Calculated properties

Calculations on the (121) face of Sr6PbGeO2 (Cmcm) with r2SCAN meta-GGA (remark: on (121), N next to Sr, H to O) yield an EFS(NH3 dissociation, adjacent fragments, r²SCAN) of -0.84 eV.
Calculations on the (001) face of BaSrSn (Pnma) with r2SCAN meta-GGA (remark: on (001), N next to Ba and Sr, H to Ba, Sn and Sr) yield an EFS(NH3 dissociation, adjacent fragments, r²SCAN) of -1.41 eV.
With r2SCAN meta-GGA, we obtain for the (100) face of NaCl-type lanthanum monoxide (remark: on (100), N next to La, H to O) an EFS(NH3 dissociation, adjacent fragments, r²SCAN) of 0.11 eV.
With r2SCAN meta-GGA, we obtain for the (10-110) face of SrZr4CN4 (R-3m) (remark: on (1 0 −1 10), N next to Sr, H to N) an EFS(NH3 dissociation, adjacent fragments, r²SCAN) of -1.35 eV.
With r2SCAN meta-GGA, we obtain for the (011) face of La2ThTe5 (Pnma) (remark: on (011), N next to La, H to Te) an EFS(NH3 dissociation, adjacent fragments, r²SCAN) of 0.36 eV.
Calculations on the (100) face of Sc2CSe (Fd-3m) with r2SCAN meta-GGA (remark: on (100), N next to Sc, H to C) yield an EFS(NH3 dissociation, adjacent fragments, r²SCAN) of -2.01 eV.
With r2SCAN meta-GGA, we obtain for the (10-10) face of HoNi4In (P6_3mc) (remark: on (10−10), N next to Ho and In, H to Ho and Ni) an EFS(NH3 dissociation, adjacent fragments, r²SCAN) of -1.48 eV.
Calculations on the (100) surface of Ba3ZnO (I4/mcm) with r2SCAN meta-GGA (remark: on (100), N next to Ba, H to O) yield an EFS(NH3 dissociation, adjacent fragments, r²SCAN) of -0.62 eV.
With r2SCAN meta-GGA, we obtain for the (11-20) face of SrYGa2As3 (P3m1) (remark: on (11−20), N next to Ga and Y, H to As) an EFS(NH3 dissociation, adjacent fragments, r²SCAN) of -1.66 eV.
Calculations on the (010) face of Na2Yb9Sn3O4 (Cmmm) with r2SCAN meta-GGA (remark: on (010), N next to Na and Yb, H to O) yield an EFS(NH3 dissociation, adjacent fragments, r²SCAN) of -0.49 eV.
With r2SCAN meta-GGA, we obtain for the (120) face of La4SnBiON (Pmn2_1) (remark: on (120), N next to La, H to N) an EFS(NH3 dissociation, adjacent fragments, r²SCAN) of -1.00 eV.
Calculations on the (10-10) face of lutetium monobismuthide (P6_3/mmc) with r2SCAN meta-GGA (remark: on (10−10), N next to Lu, H to Bi) yield an EFS(NH3 dissociation, adjacent fragments, r²SCAN) of -1.40 eV.
With r2SCAN meta-GGA, we obtain for the (011) surface of W2Mn4Si5 (Ibam) (remark: on (011), N next to W, H to Mn) an EFS(NH3 dissociation, adjacent fragments, r²SCAN) of -1.06 eV.